Calculated properties

180°-twisted (antiparallel) HfSe2 bilayer whose stacking slides from AbC AcB to AbC BaC, -4% in-plane biaxial strain, sites labeled bottom to top, uppercase for anions and lowercase for cations
functional: r2SCAN+rVV10
remark: this method missed its lab check
width of a shear domain wall in the Frenkel–Kontorova model: 4.86 nm

an antiparallel bilayer of ZrSe2 sliding from AbC AcB to AbC BaC stacking, at -4% biaxial strain, sites lettered from the bottom, anions in capitals
functional: DFT (LDA)
remark: the same calculation in r2SCAN+rVV10 missed its lab check; rough, as the gap is nearly or fully closed
width of a shear domain wall in the Frenkel–Kontorova model: 3.68 nm

R-stacked bilayer MoSe2 sliding from the AbA BcB to the AbA CaC configuration, out-of-plane pressure of 8 GPa, stacking labeled bottom to top, anions in uppercase
functional: optB86b-vdW
remark: the same calculation in r2SCAN+rVV10 missed its lab check; sensitive to the choice of valence shells
width of a shear domain wall in the Frenkel–Kontorova model: 1.90 nm

2L α-In2Se3 (tetrahedral sides inward, AcBbA/BcCaB → AcBbA/CaAbC sliding), -2% in-plane biaxial strain, sites labeled bottom to top, uppercase for anions and lowercase for cations
functional: rev-vdW-DF2
remark: the same calculation in r2SCAN+rVV10 missed its lab check; a layer's own planes slip at some shifts, so it may keep its form only by symmetry; sensitive to the choice of valence shells
width of a shear domain wall in the Frenkel–Kontorova model: 3.63 nm